Q: What does r2SCAN give for a Zn_Al center in ordered In₀.₄Ga₀.₂Al₀.₄As (space group I-4m2, No. 119) (substituted fraction x = 1/6)?
A: The lattice constant a is 4.121 Å, the lattice constant c is 29.36 Å, the mean distance from the doped site to its 4 nearest neighbours is 2.470 Å and the change in volume per atom is -0.139 %.

Task: estimate the r2SCAN result for a Cu_Ir center in Ir₃Ru₃V₂ (space group P-6m2, No. 187) (substituted fraction x = 1/9).
Answer: lattice constant a 5.382 Å, lattice constant c 4.291 Å, mean distance from the doped site to its 12 nearest neighbours 2.673 Å and change in volume per atom -0.663 %

Task: estimate the r2SCAN result for a Cu_Mn center (7-fold site) in Mn₃LaGe₂ (space group P6₃/mmc, No. 194) (x_Cu = 4.17%) (remark: doubtful: the cells may be in different spin or electronic states, so their differences needn't come from the stated change).
Answer: lattice constant a 4.223 Å, lattice constant c 14.30 Å, mean distance from the doped site to its 7 nearest neighbours 2.531 Å and change in volume per atom -3.455 %

Q: What does r2SCAN give for Al₉CuNiPt₄ (space group Cm, No. 8)?
A: The lattice constant a is 7.136 Å, the lattice constant b is 4.120 Å and the lattice constant c is 17.13 Å.

Q: What does r2SCAN give for X2-Sc2SiO5 (space group C2/c)?
A: The lattice constant a is 13.70 Å, the lattice constant b is 6.436 Å and the lattice constant c is 9.978 Å.

Q: What does rVV10 give for an As_S center (next to 1 Mo and 2 Nb) in VMoNb₂S₈ (space group Pmm2, No. 25) (x_As = 6.25%)?
A: The lattice constant a is 3.305 Å, the lattice constant b is 12.25 Å, the lattice constant c is 5.718 Å, the mean distance from the doped site to its 3 nearest neighbours is 2.645 Å and the change in volume per atom is 0.203 %.

Task: estimate the r2SCAN result for CuAuPd₄ (space group P4/mmm, No. 123).
Answer: lattice constant a 2.784 Å, lattice constant c 11.44 Å, density 12.85 g/cm³, mean distance to the nearest neighbour 2.690 Å and shortest distance between two atoms 2.600 Å

Q: What does r2SCAN+rVV10 give for a Ta_W center in WOCl₄ (space group I4, No. 79) (substituted fraction x = 1/5)?
A: The lattice constant a is 8.446 Å, the lattice constant c is 3.885 Å, the mean distance from the doped site to its nearest neighbour is 1.806 Å and the change in volume per atom is 0.742 %.

Task: estimate the r2SCAN result for W₄C₃ (space group I4/mmm, No. 139).
Answer: lattice constant a 4.319 Å and lattice constant c 8.473 Å

Q: What does HSE06 give for a Cl_S center (site 2 of 2) in orthorhombic GaAgS₂ (substituted fraction x = 1/16)?
A: The lattice constant a is 6.831 Å, the lattice constant b is 8.069 Å, the lattice constant c is 6.488 Å, the mean distance from the doped site to its 4 nearest neighbours is 2.774 Å and the change in volume per atom is 2.246 %.

Q: What does r2SCAN give for Al₃Zn₄AuLa₂ (space group P-4m2, No. 115)?
A: The lattice constant a is 4.331 Å and the lattice constant c is 10.70 Å.

Task: estimate the r2SCAN result for Ni₄Pt₅ (space group I4/mmm, No. 139).
Answer: lattice constant a 8.085 Å, lattice constant c 3.703 Å, density 16.61 g/cm³, mean distance to the nearest neighbour 2.626 Å and shortest distance between two atoms 2.625 Å